First-principles data

When SrV4O10 [P-1] is calculated with DFT (r2SCAN) (remark: the magnetic order is undecided), the total magnetic moment per atom is 0.13 μ_B/atom.

We ran r²SCANh on PbGa2O4 [Ama2] and found that its total magnetic moment per atom is 0.00 μ_B/atom.

When monoclinic aluminum orthoniobate is calculated with hybrid DFT (HSE06), the total magnetic moment per atom is 0.00 μ_B/atom.

We ran r²SCAN+rVV10 on CaMg2As2 [P-3m1] and found that its total magnetic moment per atom is 0.00 μ_B/atom.

We ran HSEsol on In2SbAs [P-4m2] and found that its total magnetic moment per atom is 0.00 μ_B/atom.

We ran hybrid DFT (HSE06) on HgCd4S5 [R3m] and found that its total magnetic moment per atom is 0.00 μ_B/atom.

When Cr2Ru [I4/mmm] is calculated with DFT (r2SCAN), the total magnetic moment per atom is 0.00 μ_B/atom.

We ran DFT (r2SCAN) on Ho4PS3 [I4/mmm] (remark: 4f moments left out) and found that its total magnetic moment per atom is 0.00 μ_B/atom.